Task: estimate the vdW-DF result for B2 CoFe(110) surface in Pm3̄m, #221 (11.9 Å thick layer).
Answer: surface energy 2.35 J/m2

Q: What does MACE-MPA-0 (machine-learned potential) give for NiFe(110) surface in P4/nmm, #129 (7.0 Å thick layer)?
A: The surface energy is 2.47 J/m2.